{"formula": "monoclinic P21/c Hf0.25Zr0.75O2 with 6.25% cation-site La doping and 1.56% of O sites vacant for charge compensation", "case": "σ = 0, single SQS configuration, Zr23Hf7La2O63", "xc": "LDA", "mean strain-clamped static permittivity, electronic plus ionic": 19.7, "lowest principal low-frequency permittivity at constant strain, electronic plus ionic": 16.3, "intermediate principal static dielectric constant at constant strain": 20.6, "largest principal low-frequency dielectric constant, clamped (fixed strain)": 22.1}
{"formula": "amorphous InGaO_x (In/Ga = 3/1)", "case": "In atom (bonded to 5 O; 2.74 Å from the defect) at an O vacancy holding one H (charge +1; as H on metal; the missing O was bonded to 3 In and 1 Ga; nearest metals In at 2.0 Å, In at 2.4 Å, Ga at 2.5 Å, In at 2.6 Å and In at 2.8 Å)", "xc": "r2SCAN", "remark": "such values missed their lab check, which had only other elements; a learned potential made the glass; includes a lasting rearrangement of the glass; the sign means little, as η is near 1", "nuclear quadrupole interaction constant C_Q(¹¹⁵In) [MHz]": 152, "EFG tensor asymmetry": 0.96}
{"formula": "H/Ge(100)-(2×1) at 1 ML coverage (one H on each dimerized Ge)", "case": "band of the rock of CH3 bonded to Si (mixed with the antisymmetric Si-C stretch of CH3 bonded to Si; the 2nd highest in wavenumber of 3 such; 2 modes per cell) at the reacting site after the step Ge-H* + SiMe3(NMe2) → Ge-SiMe3* + HNMe2, cell area 1.3 nm²", "xc": "r²SCAN+rVV10", "remark": "not checked against measurements; the product may have lower forms", "per-cell infrared absorption intensity for light polarized normal to the surface [km/mol]": 1.3}
{"formula": "bare β-Si3N4(0001)", "case": "C atom (bonded to 3 H and N; C-N 1.50 Å) of intact adsorbed Sn(NMe2)4, coverage 0.67 per nm²", "xc": "r²SCAN on r²SCAN+rVV10 geometries", "remark": "the surface is metastable, as it has a lower form", "ground-state Bader charge of C [e]": 0.17, "final-state Bader charge of C, including the core-hole charge [e]": -0.81, "Bader electrons gained by the adsorbate upon core-hole creation (overestimates the charge transfer)": 0.19}
{"formula": "B diffusion into the Si-terminated hexagonal MoSi2(10-11) surface", "case": "1.4 B/nm², most stable surface site → most stable subsurface site within the top 2.15 Å", "xc": "BEEF-vdW + harmonic transition-state theory on rescaled rev-vdW-DF2 geometries and vibrations", "remark": "not checked against measurements", "base-10 logarithm of the rate constant in s⁻¹ at 200 °C": 0.3, "base-10 logarithm of the rate constant in s⁻¹ at 300 °C": 2.6, "base-10 logarithm of the rate constant in s⁻¹ at 400 °C": 4.2}
{"formula": "CH2CCHCCH adsorbed on Al/Ir-terminated IrAl(110) precovered with 11.7 Al per nm²", "case": "1.02 nm² cell", "xc": "RPBE//rev-vdW-DF2", "remark": "the same calculation in rev-vdW-DF2 missed its lab check on clean surfaces; the surface itself rearranges; an adsorbed state may be short-lived", "adsorption energy (negative values indicate binding) [eV]": -2.53, "adsorption energy relative to that on the clean surface (positive = destabilized) [eV]": -0.30}
{"formula": "monoclinic ZrO2", "case": "(La_Zr–Ge_Zr) defect complex, charge 0, spin 1/2, about C1 symmetry, nucleus: O with 3 Zr at 2.13 to 2.18 Å and 1 O at 2.15 Å, with the most spin", "xc": "HSE06", "remark": "a lower, rearranged state exists", "¹⁷O hyperfine coupling (Axx + Ayy + Azz)/3 [MHz]": -66.9, "uniaxial hyperfine constant b of the oxygen-17 nucleus (A∥ = a + 2b) [MHz]": -90.2, "nuclear quadrupole coupling constant of ¹⁷O [MHz]": -8.23, "asymmetry parameter of the electric-field-gradient (EFG) tensor": 0.16, "Voronoi atomic spin population ρ [electrons]": 0.556, "spin-up minus spin-down s occupation in the atom's PAW sphere [electrons]": 0.012}
{"formula": "gas-phase dissociative electron attachment e⁻ + BCl2(iPr-amd) → BCl(iPr-amd)⁻ + Cl", "case": "iPr-amd: N,N'-diisopropylacetamidinato", "xc": "r²SCAN-D4//ωB97X-D3(BJ)", "remark": "not checked against measurements", "thermochemical threshold at 0 K [eV]": 3.90}